DFT results

formula, case, theory, remark, result
amorphous InGaZnO4 of low density (5.24 g/cm³), "O atom (bonded to 1 In and 2 Ga at 1.83 to 2.11 Å), defect-free, quenched sample 7", HSE06 on r2SCAN geometries, such values missed their lab check; a learned potential made the glass, ¹⁷O quadrupolar coupling constant C_Q 4.97 MHz
a-InZnO (In:Zn = 1:3), "O atom (bonded to 1 In and 3 Zn; 3.05 Å from the defect) (the lower in coupling of 2 such) at an O vacancy (charge 0; the missing O was bonded to 1 In and 3 Zn; nearest metals Zn at 1.4 Å, Zn at 1.8 Å, In at 2.0 Å, Zn at 2.5 Å and Zn at 3.1 Å)", r²SCAN, such values missed their lab check; a learned potential made the glass; the structure isn't a minimum in HSE06, ¹⁷O quadrupolar coupling constant C_Q -1.88 MHz; asymmetry parameter η of the electric field gradient tensor 0.72